At the PBEsol on HSE06 geometries level, Ga-site Au (Au_Ga) in indium gallium zinc oxide (P2/m) (Ga and Zn ordered in rows, charge +1, spin 1/2, about Cs symmetry, nucleus: Zn with 4 O at 1.95 to 2.00 Å, 2.0 Å from the atom with the most spin, mean of 2 alike) (remark: the sign means little, as η is near 1) shows a quadrupole coupling eQVzz/h of ⁶⁷Zn of 8.65 MHz.

At the PBEsol on HSE06 geometries level, a Zn vacancy defect (Vac_Zn) in zinc(II) oxide (charge +1, spin 3/2, about C3v symmetry, nucleus: Zn with 4 O at 1.96 to 1.98 Å, 4.84 Å from the atom with the most spin, mean of 6 alike) (remark: the sign means little, as η is near 1) shows a quadrupole coupling eQVzz/h of ⁶⁷Zn of 1.82 MHz.

At the HSE06 level, a defect pair of Zn on a lattice site and a vacancy (Zn_Si–Vac_Si) in elemental silicon (charge -2, spin 1, about C3v symmetry, nucleus: Zn with 3 Si at 2.38 Å, part of the defect, 3.58 Å from the atom with the most spin) shows a quadrupole coupling eQVzz/h of ⁶⁷Zn of 52.9 MHz, a field-gradient asymmetry η of 0.00, a net spin on the atom (in its Voronoi cell) of 0.008 electrons, a net s spin on the atom (in its PAW sphere) of -0.003 electrons, a net p spin on the atom (in its PAW sphere) of 0.002 electrons and a net d spin on the atom (in its PAW sphere) of 0.009 electrons.